GeSiO4 (P2_1, No. 4), (001) facet, 14.1 Å slab by DFT-PBEsol -> surface energy γ 1.6 J m-2
Au5Ag, (110)-oriented film, slab thickness ca. 8 Å, Miller indices {210} in the underlying cubic lattice, Pt substitution at the outermost Au positions by DFT-PBEsol (remark: doubtful) -> near-Fermi-level density of states (DOS, window half-width ≈ 0.2 eV) 0.391 states/eV per atom
alpha-BiFeO3 by DFT (r2SCAN) -> maximum atom-resolved spin moment 3.968 μB [experimental value: ordered moment = 3.75 μB (R3c, for Fe)]
Hf3Nb5C5N3 (Amm2, No. 38) by DFT (r2SCAN) -> formation energy per atom -1.2 eV/atom